First-principles data

compound  space group  case  theory  result
Sn2OF2  P21/m  -  r2SCAN+rVV10  Vzz(O) 1.47 ×10²¹ V/m²; EFG asymmetry parameter η at the O site 0.02; magnitude of the O quadrupole coupling constant 0.911 MHz; highest O NQR frequency 0.273 MHz
C2H10CeCl3O3  P-1  -  r2SCAN+rVV10  formation enthalpy -1.09 eV per atom
RuZnP  Pnma  Mössbauer signal from 99Ru nuclei  r²SCAN  Ru Mössbauer shift δ (w.r.t. Ru metal) -0.38 mm/s; Ru Mössbauer quadrupole coupling constant e²qQ 0.14 mm/s; Vzz(Ru) 1.87 ×10²¹ V/m²; EFG asymmetry parameter η at the Ru site 0.36
BaCaSi2  Pmc21  -  r²SCAN  avg. Bader charge (Ba) 1.09 e; avg. Bader charge (Ca) 1.34 e; avg. Bader charge (Si) -1.21 e
LaCr6S8  R-3  -  r²SCAN  Vzz(La) -11.7 ×10²¹ V/m²; EFG asymmetry parameter η at the La site 0.08; magnitude of the La quadrupole coupling constant 58.2 MHz; highest La NQR frequency 12.5 MHz; Vzz(Cr) -2.43 ×10²¹ V/m²; EFG asymmetry parameter η at the Cr site 0.24
La2MgZn2  P4/mbm  -  r²SCAN  magnetization M 0.26 μB per atom
Co2GeS4  Fd-3m  -  r²SCAN  interband contribution to ε2 at 3 eV 7.2; interband contribution to ε2 at 5 eV 8.7
NaLaNiH6  P3m1  -  r²SCAN  volume 9.8 Å3/atom